Formula  experimental value  Method  Remark  Result
Mg2SiO4 (100) (olivine type)–Tl (0001) interface  -  r²SCAN+rVV10 with HSE06 band edges  -  electron barrier 3.10 eV
Gd3Si5 contact on Si (100), with segregated As  -  r²SCAN with HSE06 band edges  this method failed its lab check; 4f levels left out  electron barrier 0.50 eV; hole barrier 0.62 eV
VIr contact on ZnTe (001)  -  r²SCAN with HSE06 band edges  this method failed its lab check  electron barrier 1.57 eV; hole barrier 0.39 eV
WSi2 contact on Si (110), with segregated Sr  -  r²SCAN with HSE06 band edges  this method failed its lab check  electron barrier 0.42 eV; hole barrier 0.70 eV
R-3m PdCoO2(01-15) on R-3m GaGeTe(0001)  -  r²SCAN+rVV10 with HSE06 band edges  this method failed a lab check: a barrier's change between two metals on one substrate  electron barrier 0.47 eV; hole barrier 0.33 eV
SrMoO4 (001) (scheelite type)–Ni (001) interface  -  r²SCAN+rVV10 with HSE06 band edges  -  electron barrier 0.97 eV
HfO2 (101) (tetragonal zirconia structure)–Al (111) interface  Al on HfO2: Schottky barrier for electrons = 2.5 eV (film, internal photoemission)  r²SCAN+rVV10 with HSE06 band edges  -  electron barrier 2.08 eV
Pnma PtGe (001) on Pnma SrZrO3 (010)  -  r²SCAN+rVV10 with HSE06 band edges  this method failed a lab check: a barrier's change between two metals on one substrate  electron barrier 1.60 eV; hole barrier 3.70 eV
C (111) (diamond structure)–In (101) interface  -  r²SCAN+rVV10 with HSE06 band edges  -  electron barrier 3.78 eV
Fd-3m Bi2Ir2O7 (110) on F-43m ZnTe (110)  -  r²SCAN+rVV10 with HSE06 band edges  this method failed a lab check: a barrier's change between two metals on one substrate  electron barrier 0.81 eV; hole barrier 1.22 eV
Zr (10-10) contact to single-layer antimonene  -  r²SCAN+rVV10 with HSE06 band edges  the sheet didn't stay whole; this method failed a lab check: a barrier's change between two contacts, against spectra  electron barrier 1.215 eV; hole barrier 0.254 eV
Sn(100) on Ti-ended CaTiO3(010) (orthorhombic perovskite structure)  -  r²SCAN+rVV10 with HSE06 band edges  -  electron barrier 0.35 eV
Fm-3m Co (110) on Fd-3m Mg2GeO4 (110)  -  r²SCAN+rVV10 with HSE06 band edges  this method failed a lab check: a barrier's change between two metals on one substrate  electron barrier 1.79 eV; hole barrier 3.45 eV
LaPt2 contact on ZnO (10-10)  -  r²SCAN with HSE06 band edges  this method failed its lab check  electron barrier -0.26 eV; hole barrier 2.76 eV
GaN–a-Ge2In2O7 interface  -  r²SCAN with hybrid band edges  a learned potential made the glass; this method failed a lab check: barrier for electrons  electron barrier -0.567 eV
Pm-3m MgPd (100) on Fd-3m Lu2Ti2O7 (100)  -  r²SCAN+rVV10 with HSE06 band edges  this method failed a lab check: a barrier's change between two metals on one substrate  electron barrier 0.84 eV; hole barrier 3.43 eV
V2C contact on GaAs (100)  -  r²SCAN with HSE06 band edges  this method failed its lab check  electron barrier 0.50 eV; hole barrier 0.72 eV
Ni3Si contact on InGaP2 (001)  -  r²SCAN with HSE06 band edges  this method failed its lab check  electron barrier 0.93 eV; hole barrier 0.80 eV
Nb5Si3 on AlN(0001)  -  r²SCAN with HSE06 band edges  this method failed its lab check  electron barrier 2.56 eV; hole barrier 3.04 eV
Fm-3m Ag (110) on F-43m AlAs (110)  -  r²SCAN+rVV10 with HSE06 band edges  this method failed a lab check: a barrier's change between two metals on one substrate  electron barrier 0.99 eV; hole barrier 0.99 eV
P63/mmc Ta4AlC3 (0001) on Fm-3m Mg2Ge (111)  -  r²SCAN+rVV10 with HSE06 band edges  this method failed a lab check: a barrier's change between two metals on one substrate  electron barrier -0.18 eV; hole barrier 0.60 eV
Rh (111) contact to single-layer SnSe  -  r²SCAN+rVV10 with HSE06 band edges  this method failed a lab check: a barrier's change between two contacts, against spectra  electron barrier 0.574 eV; hole barrier 0.971 eV
4H-SiC–a-Hf0.8Ga0.2O1.9 interface  -  r²SCAN with hybrid band edges  a learned potential made the glass; this method failed a lab check: barrier for electrons  electron barrier 0.536 eV
4H-SiC–a-Hf0.6Mg0.4O1.6 interface  -  r²SCAN with hybrid band edges  a learned potential made the glass; this method failed a lab check: barrier for electrons  electron barrier 0.804 eV